Computed values

Within r2SCAN+rVV10, an unsupported 8-cation-layer (101) slab cleaved from ferroelectric o-Hf0.5Zr0.5O2 (Pca21) (polar axis c, Hf and Zr in alternate planes, in-plane lattice relaxed, with areas as cut, bare, faces named by its polarization as cut) (remark: not checked against measurements; the film left that phase as it relaxed, and what it became depends on the search) is found to have a mean cation Bader charge in cation layer 7 (counted from the polarization's positive face) of 2.66 e and a mean cation Bader charge in cation layer 8 (counted from the polarization's positive face) of 2.58 e.
Within r2SCAN+rVV10, a free-standing (001) film of 7 cation layers cut from polar orthorhombic (Pca21) HfO2 (polar axis c, bare, faces named by its polarization as cut) (remark: not checked against measurements; the film left that phase as it relaxed, and what it became depends on the search) is found to have a mean cation Bader charge in cation layer 7 (counted from the polarization's positive face) of 2.58 e.
an unsupported 8-cation-layer (101) slab cleaved from ferroelectric o-ZrO2 (Pca21) (polar axis c, with 2 H2O taken up on each face per 37 Å² cell) was studied in r2SCAN+rVV10 (remark: not checked against measurements; it may have no barrier to the lower form; only metastable), where its mean cation Bader charge in cation layer 7 (counted from the polarization's positive face) equals 2.68 e and its mean cation Bader charge in cation layer 8 (counted from the polarization's positive face) equals 2.67 e.